{"compound": "Sr2Sc3InO8", "space_group": "Cm, monoclinic", "system": "+1.5% (100) biaxial strain", "method": "HSE", "remark": "without LO-TO splitting", "maximum zone-center phonon frequency (no LO-TO splitting) [1/cm]": 644}